Simulation summary

Q: What does r2SCAN give for rhombohedral Ta2GeC (space group R3m)?
A: The Ta-5d N(EF) per eV per Ta atom is 0.27, the Ge-4s N(EF) per eV per Ge atom is 0.023, the Ge-4p N(EF) per eV per Ge atom is 0.23 and the C-2p N(EF) per eV per C atom is 0.10.

Q: What does r2SCAN+rVV10 give for rhombohedral Y2SbS (space group R-3m)?
A: The Y-4d N(EF) per eV per Y atom is 0.61, the Sb-5s N(EF) per eV per Sb atom is 0.005, the Sb-5p N(EF) per eV per Sb atom is 0.14 and the S-3p N(EF) per eV per S atom is 0.060.

Q: What does r2SCAN+rVV10 give for cubic La4AsSe3 (space group Pm-3m)?
A: The La-5d N(EF) per eV per La atom is 0.69, the La-4f N(EF) per eV per La atom is 0.17, the As-4s N(EF) per eV per As atom is 0.003, the As-4p N(EF) per eV per As atom is 0.099 and the Se-4p N(EF) per eV per Se atom is 0.057.

Q: What does r2SCAN give for cubic PtEuSi (space group P2_13)?
A: The Eu-5d N(EF) per eV per Eu atom is 0.17, the Eu-4f N(EF) per eV per Eu atom is 1.05, the Pt-5d N(EF) per eV per Pt atom is 0.072 and the Si-3p N(EF) per eV per Si atom is 0.15.

Q: What does r2SCAN give for orthorhombic Ir2NbTi3 (space group Cmmm)?
A: The Ti-3d N(EF) per eV per Ti atom is 0.45, the Nb-4d N(EF) per eV per Nb atom is 0.75 and the Ir-5d N(EF) per eV per Ir atom is 0.13.

Task: estimate the r2SCAN+rVV10 result for monoclinic RhY4Te2S (space group P2/m).
Answer: Y-4d N(EF) per eV per Y atom 0.82, Rh-4d N(EF) per eV per Rh atom 0.22, Te-5s N(EF) per eV per Te atom 0.010, Te-5p N(EF) per eV per Te atom 0.11 and S-3p N(EF) per eV per S atom 0.063

Task: estimate the r2SCAN result for orthorhombic RhScSi3 (space group Cmmm).
Answer: Sc-3d N(EF) per eV per Sc atom 0.71, Rh-4d N(EF) per eV per Rh atom 0.35 and Si-3p N(EF) per eV per Si atom 0.23

Task: estimate the r2SCAN result for orthorhombic ZnPdZr (space group Cmcm).
Answer: Zr-4d N(EF) per eV per Zr atom 1.09, Pd-4d N(EF) per eV per Pd atom 0.17 and Zn-3d N(EF) per eV per Zn atom 0.011